| crystal | case | theory | remark | C_Q (e²qQ/h) of ¹⁷O [MHz] |
|---|---|---|---|---|
| InGaZnO4 (amorphous) | O atom (bonded to 2 In and 2 Ga; 2.72 Å from the defect) at an O vacancy (charge +2; the missing O was bonded to 3 In and 1 Zn; nearest metals In at 2.2 Å, In at 2.4 Å, Zn at 2.5 Å, In at 2.5 Å and Zn at 3.1 Å) | LAK on r2SCAN geometries | such values missed their lab check; a learned potential made the glass | 2.07 |